Computed values

Calculations on Nb replacing Ga in β-gallium(III) oxide (space group C2/m) (charge state +2, at the Ga site coordinated by 6 O at 1.94–2.07 Å) with r2SCAN meta-GGA yield a mean Bader charge per atom for 4 Ga atoms lying 3.4 Å from the defect center of 1.92 e. Calculations on a surface Ga atom (bonded to 4 O, and to O of the adsorbate; 2.3 Å below the adsorbate-free surface's top heavy atom) beside intact adsorbed MeOH on amorphous InGaZnO₄ surface at a coverage of 6.9 OH per nm² (areal coverage of 0.86 per square nanometer) with r2SCAN on r2SCAN+rVV10 geometries (remark: one small patch, and a learned potential made the glass; the surface is metastable, as it has a lower form; at best metastable, as a reacted form is lower) yield a ground-state Bader charge of Ga of 1.94 e and a QTAIM charge of Ga in the presence of the core hole, including the hole's charge of 2.32 e.